Calculated properties

tetragonal Bi2Sb4O8BrCl (space group No. 139) | r²SCAN | volume: 16.7 Å^3/atom
monoclinic Hf2Se3 (space group No. 12), with the lattice vectors of Hf2S3 | SevenNet-0 (machine-learned potential) | incompressibility: 107 GPa